DFT results

CaMgN3P (Cm, monoclinic), 1 + 1 superlattice by r²SCAN+rVV10 -> mean electron effective mass 0.39 electron masses
O4SiSn (I4_1/a, tetragonal) by PBEsol -> formation energy -2.18 eV per atom
AsIn2P (P4/nmm, tetragonal), 2 + 2 superlattice by r2SCAN -> density of states within about 0.4 eV of the Fermi level 0.481 states/eV per atom
Ag2Cs3I (P4/mmm, tetragonal) by PBEsol -> volume 42.7 Å³ per atom
Co2Nb (Fd-3m, cubic) by MS1 (remark: doubtful: it includes the strain energy of another functional's geometry) -> formation energy -0.12 eV per atom [measured: formation enthalpy = -13.7 kcal/mol (298 K)]
ORhSr (P4_2/mmc, tetragonal) by SevenNet-l3i5 (machine-learned potential) (remark: doubtful: it relaxed to a cell whose proportions differ from the given one's by over 8%) -> volume 18.7 Å³ per atom
CoGe2NiZr2 (P2_1/c, monoclinic), 2 + 2 superlattice by PBEsol -> formation energy -0.82 eV per atom
Ga4GeLa2Pd2Si (Pmn2_1, orthorhombic), 2 + 2 superlattice by r2SCAN (remark: doubtful: the cells may differ in a second way, such as a distortion that only some of them made, so their differences needn't come from the stated change) -> mean distance from Ge to its 5 nearest neighbours 2.579 Å